Calculated properties

| formula | space group | method | result |
|---|---|---|---|
| GaAl₃AsSb₃ | No. 160 | GGA-PBE | single-crystal elastic constant C44 27.30 GPa; isotropic Poisson ratio (VRH) 0.252; empirical-model Hv 4.603 GPa; polycrystalline longitudinal sound velocity 4.620 km s⁻¹; shear sound speed (polycrystalline) 2.660 km s⁻¹; Debye temperature ΘD from the average sound velocity 288.0 K |
| Sc4In3N7 | R-3m | MACE-MPA-0 (machine-learned potential) | single-crystal elastic constant C44 99.76 GPa |
| AlIn₃Ga₄As₈ | No. 160 | MACE-MPA-0 (machine-learned potential) | single-crystal elastic constant C44 21.57 GPa; maximum phonon frequency at Γ (simulation cell) 326.3 1/cm; alloy formation enthalpy from the R3m parent compounds InGaAs₂ and AlGaAs₂ 5.966 meV atom⁻¹ |
| Na3AsSe4 | P-421c | PET-MAD-S 1.6+D3(BJ) (machine-learned potential) | single-crystal elastic constant C44 8.00 GPa; isotropic Poisson ratio (VRH) 0.306; polycrystalline longitudinal sound velocity 2.985 km s⁻¹; shear sound speed (polycrystalline) 1.578 km s⁻¹; Debye temperature ΘD from the average sound velocity 182.2 K |
| NbRu₃Al₂ | No. 164 | PET-MAD-S 1.6 (machine-learned potential) | single-crystal elastic constant C44 134.1 GPa |
| Al₈P₄Sb₃As | No. 160 | PET-MAD-S 1.6 (machine-learned potential) | single-crystal elastic constant C44 32.09 GPa; maximum phonon frequency at Γ (simulation cell) 420.3 1/cm; alloy formation enthalpy from the R3m parent compounds Al₂PAs and Al₂PSb 10.03 meV atom⁻¹ |
| Ti₃Ni₃GeSi₂ | No. 174 | MACE-MPA-0 (machine-learned potential) | single-crystal elastic constant C44 119.6 GPa; maximum phonon frequency at Γ (simulation cell) 379.9 1/cm |
| Hf₂WTi₂C₅ | No. 160 | PET-OMAD-S (machine-learned potential) | single-crystal elastic constant C44 194.5 GPa; isotropic Poisson ratio (VRH) 0.230 |
| CoNiCu | I4mm | PET-OMat-S (machine-learned potential) | single-crystal elastic constant C44 111.5 GPa; isotropic Poisson ratio (VRH) 0.307; polycrystalline longitudinal sound velocity 5.554 km s⁻¹; shear sound speed (polycrystalline) 2.928 km s⁻¹; Debye temperature ΘD from the average sound velocity 436.4 K |
| FeCo₂Ni | No. 119 | PET-OMat-S (machine-learned potential) | single-crystal elastic constant C44 126.5 GPa; isotropic Poisson ratio (VRH) 0.306; polycrystalline longitudinal sound velocity 5.705 km s⁻¹; shear sound speed (polycrystalline) 3.015 km s⁻¹; Debye temperature ΘD from the average sound velocity 450.7 K |
| TiTa₃NbC₅ | No. 160 | MACE-MPA-0 (machine-learned potential) | single-crystal elastic constant C44 234.0 GPa |
| SnSi₃C₄ | No. 160 | PET-OMAD-S (machine-learned potential) | single-crystal elastic constant C44 115.9 GPa; isotropic Poisson ratio (VRH) 0.206; empirical-model Hv 20.51 GPa; polycrystalline longitudinal sound velocity 9.061 km s⁻¹; shear sound speed (polycrystalline) 5.516 km s⁻¹; Debye temperature ΘD from the average sound velocity 799.7 K |
| ZnSiN₂ | No. 156 | PET-OMat-S (machine-learned potential) | single-crystal elastic constant C44 72.77 GPa |
| Pb₄TeSe₃ | No. 160 | PET-MAD-S 1.6 (machine-learned potential) | single-crystal elastic constant C44 13.09 GPa; isotropic Poisson ratio (VRH) 0.285; polycrystalline longitudinal sound velocity 2.113 km s⁻¹; shear sound speed (polycrystalline) 1.158 km s⁻¹; Debye temperature ΘD from the average sound velocity 121.3 K |
| PtCuAl3 | P3m1 | PET-MAD-S 1.6 (machine-learned potential) | single-crystal elastic constant C44 70.98 GPa |
| Sn₄S₅Se₃ | No. 160 | PET-OMat-S (machine-learned potential) | single-crystal elastic constant C44 22.70 GPa; isotropic Poisson ratio (VRH) 0.226; polycrystalline longitudinal sound velocity 3.810 km s⁻¹; shear sound speed (polycrystalline) 2.267 km s⁻¹; Debye temperature ΘD from the average sound velocity 253.5 K |
| Hf₂Ti₂NbN₅ | No. 160 | PET-OMat-S (machine-learned potential) | single-crystal elastic constant C44 173.9 GPa; isotropic Poisson ratio (VRH) 0.272 |
| CdI2-type MgCl₂ | - | PBEsol+D3(BJ) | single-crystal elastic constant C44 7.52 GPa; isotropic Poisson ratio (VRH) 0.255 |
| BeFeNi2 | P4/mmm | SevenNet-0 (machine-learned potential) | single-crystal elastic constant C44 25.68 GPa; isotropic Poisson ratio (VRH) 0.410; polycrystalline longitudinal sound velocity 5.057 km s⁻¹; shear sound speed (polycrystalline) 1.970 km s⁻¹; Debye temperature ΘD from the average sound velocity 306.3 K |
| KGdOSe | No. 160 | SevenNet-l3i5 (machine-learned potential) | single-crystal elastic constant C44 16.66 GPa |
| Sr₂PbMgNb₂O₉ | No. 164 | MACE-MPA-0 (machine-learned potential) | single-crystal elastic constant C44 65.95 GPa; maximum phonon frequency at Γ (simulation cell) 791.7 1/cm; isotropic Poisson ratio (VRH) 0.275; polycrystalline longitudinal sound velocity 6.064 km s⁻¹; shear sound speed (polycrystalline) 3.378 km s⁻¹; Debye temperature ΘD from the average sound velocity 470.7 K |
| AgPd₃Zn₄ | No. 166 | SevenNet-0 (machine-learned potential) | single-crystal elastic constant C44 26.94 GPa; maximum phonon frequency at Γ (simulation cell) 199.8 1/cm; alloy formation enthalpy from the R3̄m parent compounds AgZn and PdZn -14.96 meV atom⁻¹ |
| In₅P₃As₂ | No. 160 | PET-OMat-S (machine-learned potential) | single-crystal elastic constant C44 25.42 GPa |
| NiZnGaBi | P3m1 | SevenNet-l3i5 (machine-learned potential) | single-crystal elastic constant C44 13.55 GPa; isotropic Poisson ratio (VRH) 0.395; polycrystalline longitudinal sound velocity 2.978 km s⁻¹; shear sound speed (polycrystalline) 1.239 km s⁻¹; Debye temperature ΘD from the average sound velocity 154.7 K |